Computed values

At the PBE0-D3(BJ)//ωB97X-D3(BJ) level, the gas-phase dissociative electron attachment e⁻ + SeMe(SMe) → Se(SMe) + CH3⁻ (remark: not checked against measurements) shows a thermodynamic threshold (T = 0 K) of 2.31 eV.
At the PBE0-D3(BJ)//ωB97X-D3(BJ) level, the gas-phase dissociative electron attachment e⁻ + MoCl5(OMe2) → MoCl4(OMe2)⁻ + Cl (remark: not checked against measurements) shows a thermodynamic threshold (T = 0 K) of -0.80 eV.
According to CCSD(T)//ωB97X-D3(BJ), the reaction AlH₃(C₂H₄)(g) + e⁻ → AlH₃⁺(g) + C₂H₄(g) + 2e⁻ (remark: not checked against measurements) has a thermodynamic threshold (T = 0 K) of 10.85 eV.
According to B2GP-PLYP-D3(BJ)//ωB97X-D3(BJ), the gas-phase dissociative ionization e⁻ + SiH(NMe2) → SiH⁺ + NMe2 + 2 e⁻ (remark: not checked against measurements) has a thermodynamic threshold (T = 0 K) of 11.94 eV.
According to CCSD(T)//ωB97X-D3(BJ), e + AlBr₂I → Br + AlBrI+ + 2e (dissociative ionization, gas phase) (remark: not checked against measurements) has a thermodynamic threshold (T = 0 K) of 11.49 eV.
At the ωB97M-V//ωB97X-D3(BJ) level, the gas-phase dissociative electron attachment e⁻ + SiH2Et2 → SiHEt2⁻ + H (remark: not checked against measurements) shows a thermodynamic threshold (T = 0 K) of 2.89 eV.
According to ωB97M-V//ωB97X-D3(BJ), the gas-phase dissociative ionization e⁻ + BCl2(NHMe) → BCl2 + NHMe⁺ (rearranged) + 2 e⁻ (remark: not checked against measurements) has a thermodynamic threshold (T = 0 K) of 11.62 eV.
At the PBE0-D3(BJ)//ωB97X-D3(BJ) level, dissociative ionization of gaseous MgH by electron impact to form Mg⁺ + H + 2 e⁻ (remark: not checked against measurements) shows a thermodynamic threshold (T = 0 K) of 8.88 eV.
At the B2GP-PLYP-D3(BJ)//ωB97X-D3(BJ) level, the gas-phase dissociative ionization e⁻ + Sn(OtBu) → Sn + OtBu⁺ (rearranged) + 2 e⁻ (remark: not checked against measurements; an atom's spin-orbit lowering may be too small) shows a thermodynamic threshold (T = 0 K) of 9.16 eV.
According to ωB97M-V//ωB97X-D3(BJ), the gas-phase dissociative ionization e⁻ + ZnF(acac) → ZnF⁺ + acac + 2 e⁻ (acac: acetylacetonato) (remark: not checked against measurements) has a thermodynamic threshold (T = 0 K) of 13.45 eV.
At the B2GP-PLYP-D3(BJ)//ωB97X-D3(BJ) level, the gas-phase dissociative ionization e⁻ + NbO(OMe)3 → Nb(OMe)3⁺ + O + 2 e⁻ (remark: not checked against measurements) shows a thermodynamic threshold (T = 0 K) of 13.43 eV.
At the B2GP-PLYP-D3(BJ)//ωB97X-D3(BJ) level, the gas-phase dissociative ionization e⁻ + Mo(NtBu)Br → Mo(NtBu)⁺ + Br + 2 e⁻ (remark: not checked against measurements; spin-contaminated) shows a thermodynamic threshold (T = 0 K) of 10.48 eV.